First-principles data

- amorphous InGaZnO4 cooled from the melt at 3 K/ps, O atom (bonded to 2 In, 1 Ga and 1 Zn; 3.57 Å from the defect) at interstitial H (charge -1; as a hydroxyl; nearest metals Ga at 2.6 Å, Ga at 2.6 Å, Zn at 3.1 Å, Zn at 3.1 Å and Zn at 3.2 Å): r2SCAN meta-GGA (remark: not checked against measurements; a learned potential made the glass; metals trap two of the electrons, and in HSE06 such forms are almost never as stable as charge +1; includes a lasting rearrangement of the glass; without the cell's charged background, about 0.2 eV higher per unit of positive charge; with the core hole its sign may differ) initial-state ΔBE(O 1s) vs. the O mean in the defect-free film -0.40 eV, initial-state contribution to the O 1s binding energy shift, referenced to the same atom with no defect present -0.01 eV